DFT results

| Crystal | Theory | Remark | Dissociation energy at 0 K [eV] |
|---|---|---|---|
| fragmentation of gas-phase Se(NCO)2⁺ to NCO⁺ and neutral Se(NCO) | ωB97M-V//ωB97X-D3(BJ) | not checked against measurements | 5.31 |
| gas-phase fragmentation of the rearranged CFClI2⁺ cation to CClI2⁺ and atomic fluorine | ωB97M-V//ωB97X-D3(BJ) | not checked against measurements | 2.65 |
| gas-phase dissociation ZrF(NMe2)⁻ → ZrF + NMe2⁻ | ωB97M-V//ωB97X-D3(BJ) | not checked against measurements; a ground state's spin is unsure | 3.97 |
| gas-phase dissociation ScCl2(OMe)⁻ → ScCl2⁻ + OCH3 | ωB97M-V//ωB97X-D3(BJ) | not checked against measurements; unsure, as CCSD(T) disagrees | 4.64 |